DFT (LDA) run on rutile TiO2 with 2 Al for Ti and 1 O vacancy in 8 formula units, lowest arrangement found, (101) film strained 50% of the way to the lattice of SnO2, space group P1, the ideal rutile cell's axes (remark: not checked against measurements; undoped rutile TiO2 comes out much too soft; includes local shifts around the defects) finished: average polar displacement of Ti along a = 0.053 Å, average polar displacement of Ti along b = 0.050 Å, site-averaged Ti polar displacement δ_c = 0.044 Å
r2SCAN+rVV10 run on rutile TiO2 supercell (8 formula units) containing 2 oxygen vacancies and 2 Ca substituting for Ti, lowest arrangement found, stress-free, space group Ima2, the ideal rutile cell's axes a ≤ b (remark: not checked against measurements; the rutile cell is probably only metastable; the rutile cell is partly reconstructed; undoped rutile TiO2 comes out much too soft; includes local shifts around the defects) finished: average polar displacement of Ti along a = 0.004 Å, average polar displacement of Ti along b = 0.004 Å, site-averaged Ti polar displacement δ_c = 0.000 Å, polarization estimated from nominal ionic charges = 7.9 μC cm⁻²